Simulation summary

We ran r2SCAN with HSE06 band edges on V_{B} in rhombohedral B2CaO6Si [R-3] and found that its (-1/-2) level relative to the valence band maximum is 3.74 eV, its (-1/-2) level's depth below the conduction band minimum is 4.11 eV, its (-2/-3) level relative to the valence band maximum is 4.23 eV and its (-2/-3) level's depth below the conduction band minimum is 3.62 eV.